Computed values

| compound | space group | system | theory | remark | result |
|---|---|---|---|---|---|
| Hf4AuS8 (hafnium gold sulfide) | F-43m | (001) surface plane, 10.4 Å thick film | HSE06 | doubtful: it includes the strain energy of another functional's geometry | specific surface energy 0.3 J/m² |
| Au-Ag compound Au3Ag2 | I4/mmm | (110) surface plane, 8.1 Å thick film | HSE06 | doubtful | mean density of states in a window of roughly ±0.2 eV centred on EF 0.212 states/eV per atom |
| Cr-Pd compound CrPd8 | I4/mmm | (100) surface plane, 8.2 Å thick film | PET-OMat-S (machine-learned potential) | not the ground state | specific surface energy 1.7 J/m² |
| Ca-Ir-Cu compound Ca4IrCu | C2/c | (001) surface plane, 5.3 Å thick film | HISS | doubtful | mean density of states in a window of roughly ±0.2 eV centred on EF 0.456 states/eV per atom |
| Ag-Sn compound AgSn4 | Ccce | - | SCAN | doubtful: it includes the strain energy of another functional's geometry | E_f 0.1 eV/atom |
| SrMgZn2Ge2 (strontium magnesium zinc germanide) | P-3m1 | - | r²SCAN+SOC | - | mean density of states in a window of roughly ±0.2 eV centred on EF 0.118 states/eV per atom |
| Gd2Ge2O7 | P1 | - | r2SCAN | - | highest spin magnetic moment among all atomic sites 6.757 μ_B |
| Ga5Al2Sb7 | R3m | - | r2SCAN | - | cell length a 4.347 angstrom; c-axis length 74.48 angstrom |
| Co-Pt-Ni compound CoPtNi6 | P-6m2 | neutral Ni vacancy defect (site 2 of 2), 24-atom simulation cell | PBEsol | - | mean density of states in a window of roughly ±0.4 eV centred on EF 1.480 states/eV per atom; spin polarisation in the vicinity of the Fermi level -65.44 %; net spin magnetic moment per cell 17.71 μ_B; highest spin magnetic moment among all atomic sites 1.918 μ_B |
| TiSn2PtSe8 (titanium tin platinum selenide) | P1 | - | rVV10 | - | mean density of states in a window of roughly ±0.4 eV centred on EF 0.358 states/eV per atom |
| MgSnAt4 | - | neutral At vacancy defect (next to 1 Mg and 2 Sn) in a sheet, 36-atom cell, μi = μi(pure element) | HSE06 | doubtful: it includes the strain energy of another functional's geometry | ΔEf 2.4 eV |
| Ca4Pt2Pd | R-3m | (10-11) surface, 8.3 Å film | MS1 | - | work function φ 2.4 eV |
| Ta2WVS8 | P3m1 | neutral Ta vacancy (site 2 of 2), 36-atom cell | N12 | doubtful | net spin magnetic moment per cell 2.599 μ_B |
| Pb2SBr2 | R-3m | - | r²SCAN+rVV10 | - | mean atomic volume 31 Å³ per atom |
| CoNi3Al4 | P4/mmm | - | PBEsol | - | mean density of states in a window of roughly ±0.4 eV centred on EF 0.512 states/eV per atom; spin polarisation in the vicinity of the Fermi level -2.24 %; highest spin magnetic moment among all atomic sites 0.449 μ_B |
| Li2NiO3 (lithium nickel oxide) | C2/m | (010) surface plane, 8.4 Å thick film | r2SCAN | doubtful | VBM depth below vacuum 5.9 eV |
| BaBF5(100) surface | Pmn2_1 | 7.4 Å thick film | HSE06 | - | specific surface energy 0.4 J/m² |
| NbW3S4Te4 | Pm | - | PBEsol+DMFT | - | largest persistent d-electron local moment in the paramagnet 0.109 μ_B; max. instantaneous d moment 1.693 μ_B |
| Pd-Au-Bi compound Pd3Au4Bi | I4/mmm | - | PBEsol | - | mean density of states in a window of roughly ±0.4 eV centred on EF 0.499 states/eV per atom |
| LaTeO4F(110) surface | C2/m | 11.8 Å thick film | r2SCAN | - | computed direct band gap 3.793 eV |
| Y-Sc-Ir compound Y3ScIr4 | P4/mmm | (110) surface plane, 6.9 Å thick film | r2SCAN | - | work function φ 3.9 eV |
| Ta-Rh compound Ta4Rh5 | I4/mmm | (100) surface plane, 8.4 Å thick film | HSE06 | - | computed bandgap 0.0 eV |
| InGa6Sb7 (indium gallium antimonide) | P1 | neutral In antisite on the Sb site (site 7 of 7), 28-atom cell, μi = μi(pure element) | LDA | doubtful: it includes the strain energy of another functional's geometry | ΔEf 1.2 eV |
| Ti5Ru6Zn | C2/m | Hf substituting for Ti (site 2 of 3), 1 in 10 | PBEsol | - | mean density of states in a window of roughly ±0.4 eV centred on EF 0.515 states/eV per atom |
| K2MoOF5 | I4mm | - | r2SCAN | - | E_f -2.9 eV/atom |
| vanadium monoxide | P4/nmm | neutral H in an interstitial position, 32-atom simulation cell | r²SCAN+D3(BJ)-ATM | doubtful: the cells may differ in a second way, such as a distortion that only some of them made, so their differences needn't come from the stated change | mean density of states in a window of roughly ±0.4 eV centred on EF 0.303 states/eV per atom |
| BaMnAs2O8 | C2/m | - | HSE06 | not the ground state | highest spin magnetic moment among all atomic sites 2.922 μ_B |
| Mg3Ir2Ag | P4/mmm | (110) surface, 6.7 Å film | optB88-vdW | - | work function φ 4.7 eV |
| Ta-W compound Ta5W2 | R-3m | (0001) surface plane, 19.5 Å thick film | BEEF-vdW | - | computed bandgap 0.0 eV |
| MgZn5GeO8 | Immm | - | MACE-MPA-0 (machine-learned potential) | - | mean atomic volume 11 Å³ per atom |
| Pd-In compound PdIn | P2_13 | (001) surface plane, 7.8 Å thick film | LDA | doubtful: it includes the strain energy of another functional's geometry | specific surface energy 1.2 J/m² |
| Mo12PtAg2Al | P2/m | neutral Mo-on-Ag antisite (site 2 of 2), 32-atom cell | r2SCAN | - | average nearest-neighbor outward relaxation at the defect site -0.015 angstrom; displacement d_max of the most displaced host atom 0.029 angstrom |